At the the mean of r2SCAN and BEEF-vdW level, an oxygen adlayer on a Re(0001) slab strained by +1% shows a ΔE<sub>ads</sub>(O, θ = 1/4 ML) of -3.63 eV, a differential O adsorption energy from 1/4 to 1/2 ML of -3.49 eV and a layer inversion energy for the two outermost layers under adsorbed oxygen of 0.00 eV atom⁻¹. According to BEEF-vdW (Quantum ESPRESSO, free layers: 2, k points: 12, layers: 4), oxygen on a monolayer of Co on Co on Cu(111) has a ΔE<sub>ads</sub>(O, θ = 1/4 ML) of -2.57 eV. According to BEEF-vdW (Quantum ESPRESSO, free layers: 2, k points: 12, layers: 4), oxygen on a monolayer of Pt on Pd on Zn(0001) at +4% strain has a ΔE<sub>ads</sub>(O, θ = 1/4 ML) of -0.96 eV. At the the mean of r2SCAN and BEEF-vdW level, adsorbed oxygen on a single-layer Ir skin on Pd(111) shows a ΔE<sub>ads</sub>(O, θ = 1/4 ML) of -2.20 eV, a differential O adsorption energy from 1/4 to 1/2 ML of -1.70 eV, a differential O chemisorption energy (1/2 → 1 ML) of -0.77 eV, a ΔΦ at 1/4 ML of 0.14 eV, a surface-normal vibrational wavenumber of O at 1/4 ML of 442 1/cm and a layer inversion energy for the two outermost layers under adsorbed oxygen of 0.13 eV atom⁻¹. At the BEEF-vdW (VASP, spin orbit: False) level, oxygen on a monolayer of Mo on Re(0001) shows a ΔE<sub>ads</sub>(O, θ = 1/4 ML) of -3.88 eV and a surface-normal vibrational wavenumber of O at 1/4 ML of 490 1/cm. At the the mean of r2SCAN and BEEF-vdW level, oxygen adsorbed on Y(0001) shows a ΔE<sub>ads</sub>(O, θ = 1/4 ML) of -6.35 eV, a differential O adsorption energy from 1/4 to 1/2 ML of -6.36 eV, a differential O chemisorption energy (1/2 → 1 ML) of -6.43 eV, a ΔΦ at 1/4 ML of 0.17 eV, a surface-normal vibrational wavenumber of O at 1/4 ML of 203 1/cm and a layer inversion energy for the two outermost layers under adsorbed oxygen of 0.00 eV atom⁻¹. At the r2SCAN (VASP, four layers) level, the O-covered Re–Ru–Re(0001) surface under a strain of -1% shows a ΔE<sub>ads</sub>(O, θ = 1/4 ML) of -3.64 eV and a surface-normal vibrational wavenumber of O at 1/4 ML of 551 1/cm. At the the mean of r2SCAN and BEEF-vdW level, the +6%-strained Ag(1 ML)/Au(111) surface with adsorbed oxygen shows a ΔE<sub>ads</sub>(O, θ = 1/4 ML) of -0.76 eV, a ΔΦ at 1/4 ML of 1.09 eV and a layer inversion energy for the two outermost layers under adsorbed oxygen of -0.032 eV atom⁻¹. According to BEEF-vdW (Quantum ESPRESSO, free layers: 3, k points: 12, layers: 6), an oxygen adlayer on a Pt(111) slab strained by -1% has a ΔE<sub>ads</sub>(O, θ = 1/4 ML) of -0.94 eV. At the r2SCAN (VASP, four layers) level, adsorbed oxygen on a single-layer Al skin on Ta(110) shows a ΔE<sub>ads</sub>(O, θ = 1/4 ML) of -4.56 eV and a surface-normal vibrational wavenumber of O at 1/4 ML of 344 1/cm. At the the mean of r2SCAN and BEEF-vdW level, the -2%-strained Tc(1 ML)/Re(0001) surface with adsorbed oxygen shows a ΔE<sub>ads</sub>(O, θ = 1/4 ML) of -3.58 eV, a differential O adsorption energy from 1/4 to 1/2 ML of -3.28 eV and a layer inversion energy for the two outermost layers under adsorbed oxygen of 0.18 eV atom⁻¹. At the the mean of r2SCAN and BEEF-vdW level, the O-covered Cu–Rh–Cu(111) surface under a strain of +2.7% shows a ΔE<sub>ads</sub>(O, θ = 1/4 ML) of -1.87 eV, a differential O adsorption energy from 1/4 to 1/2 ML of -0.45 eV and a layer inversion energy for the two outermost layers under adsorbed oxygen of -0.091 eV atom⁻¹. According to the mean of r2SCAN and BEEF-vdW, oxygen on a monolayer of Ni on Cu(111) at -2% strain has a ΔE<sub>ads</sub>(O, θ = 1/4 ML) of -2.53 eV, a differential O adsorption energy from 1/4 to 1/2 ML of -1.51 eV, a differential O chemisorption energy (1/2 → 1 ML) of 0.07 eV, a ΔΦ at 1/4 ML of 0.74 eV, a surface-normal vibrational wavenumber of O at 1/4 ML of 504 1/cm and a layer inversion energy for the two outermost layers under adsorbed oxygen of 0.33 eV atom⁻¹. According to RPA (VASP), oxygen on a monolayer of Rh on Ir on Rh(111) at +1% strain has a ΔE<sub>ads</sub>(O, θ = 1/4 ML) of -1.78 eV and a differential O adsorption energy from 1/4 to 1/2 ML of -1.35 eV. According to the mean of r2SCAN and BEEF-vdW, the O-covered Os–Au–Os(0001) surface under a strain of +4% has a ΔE<sub>ads</sub>(O, θ = 1/4 ML) of -3.41 eV, a ΔΦ at 1/4 ML of -0.20 eV and a layer inversion energy for the two outermost layers under adsorbed oxygen of -0.24 eV atom⁻¹. At the r2SCAN (VASP, four layers) level, oxygen on a monolayer of Pt on Ir(111) shows a ΔE<sub>ads</sub>(O, θ = 1/4 ML) of -0.73 eV and a surface-normal vibrational wavenumber of O at 1/4 ML of 466 1/cm.